Simulation summary

DFT (r2SCAN) gives an O vacancy in amorphous In-Zn oxide (In:Zn = 5:1) (mean over samples, Fermi level at the conduction band minimum, against ½O2) (remark: a learned potential made the glass; not checked against measurements) a formation energy at the most stable site in charge state +2 of 1.00 eV and a formation energy at the most stable site in charge state 0 of 2.54 eV.
HISS predicts that interstitial hydrogen in amorphous indium gallium zinc oxide (In:Ga:Zn = 4:1:1) (structure 1, 174 atoms per cell, EF = EC, μ = ½E(H2)) (remark: a learned potential made the glass; not checked against measurements; includes a lasting rearrangement of the glass) has a formation energy at the energetically preferred site for a hydroxyl beside a pair of trapped electrons, net charge -1 of 0.16 eV.
DD-PBE0 predicts that interstitial H in amorphous In-Zn oxide (In:Zn = 2:1) (168-atom sample no. 5, Fermi level at the conduction band minimum, against ½H2) (remark: a learned potential made the glass; not checked against measurements) has a formation energy at the most stable site in charge state +1 of -1.29 eV and a defect formation energy at the lowest-energy site (q = -1, only the hydride counted for q = -1) of 0.40 eV.
HSE06 (relaxed in HSE06) predicts that interstitial H in amorphous InGaZnO4 of low density (4.75 g/cm³) (168-atom sample no. 1, Fermi level at the conduction band minimum, against ½H2) (remark: a learned potential made the glass; not checked against measurements; includes a lasting rearrangement of the glass) has a formation energy at the energetically preferred site for a hydroxyl beside a pair of trapped electrons, net charge -1 of -0.41 eV.
hybrid DFT (HSE06) gives O-site vacancy in 1:1 In:Zn amorphous oxide (cation atomic ratio) (structure 1, 162 atoms per cell, EF = EC, μ = ½E(O2)) (remark: a learned potential made the glass; not checked against measurements) a formation energy at the most stable site in charge state 0 of 2.34 eV.
hybrid DFT (HSE06) predicts that oxygen vacancy in amorphous In–Ga–Zn–O (In:Ga:Zn = 2:1:1) (structure 7, 171 atoms per cell, EF = EC, μ = ½E(O2)) (remark: a learned potential made the glass; not checked against measurements) has a formation energy at the most stable site in charge state +2 of 1.63 eV and a formation energy at the most stable site in charge state 0 of 2.18 eV.
DFT (r2SCAN) predicts that interstitial H in amorphous In-Ga-Zn oxide (In:Ga:Zn = 1:1:2) (162-atom sample no. 7, Fermi level at the conduction band minimum, against ½H2) (remark: a learned potential made the glass; not checked against measurements) has a defect formation energy at the lowest-energy site (q = -1, only the hydride counted for q = -1) of 0.74 eV.
hybrid DFT (HSE06) predicts that interstitial hydrogen in amorphous indium gallium zinc oxide (In:Ga:Zn = 2:3:1) (structure 6, 174 atoms per cell, EF = EC, μ = ½E(H2)) (remark: a learned potential made the glass; not checked against measurements; includes a lasting rearrangement of the glass) has a formation energy at the energetically preferred site for a hydroxyl beside a pair of trapped electrons, net charge -1 of -0.59 eV.
HSE06 (relaxed in HSE06) predicts that interstitial H in amorphous In-Ga oxide (In:Ga = 2:1) (180-atom sample no. 3, Fermi level at the conduction band minimum, against ½H2) (remark: a learned potential made the glass; not checked against measurements) has a formation energy at the most stable site in charge state +1 of -1.39 eV and a defect formation energy at the lowest-energy site (q = -1, only the hydride counted for q = -1) of 1.00 eV.
HSE06 (relaxed in HSE06) gives interstitial hydrogen in amorphous indium gallium zinc oxide (In:Ga:Zn = 1:2:1) (structure 7, 171 atoms per cell, EF = EC, μ = ½E(H2)) (remark: a learned potential made the glass; not checked against measurements) a formation energy at the most stable site in charge state +1 of -0.67 eV and a defect formation energy at the lowest-energy site (q = -1, only the hydride counted for q = -1) of 0.33 eV.
hybrid DFT (HSE06) gives interstitial H in amorphous In-Ga-Zn oxide (In:Ga:Zn = 1:3:6) (154-atom sample no. 3, Fermi level at the conduction band minimum, against ½H2) (remark: a learned potential made the glass; not checked against measurements) a formation energy at the most stable site in charge state +1 of -0.70 eV, a defect formation energy at the lowest-energy site (q = -1, only the hydride counted for q = -1) of 0.41 eV and a formation energy at the energetically preferred site for a hydroxyl beside a pair of trapped electrons, net charge -1 of 0.47 eV.
HISS predicts that O-site vacancy in 1:5 In:Ga amorphous oxide (cation atomic ratio) (structure 6, 180 atoms per cell, EF = EC, μ = ½E(O2)) (remark: a learned potential made the glass; not checked against measurements) has a formation energy at the most stable site in charge state 0 of 2.62 eV.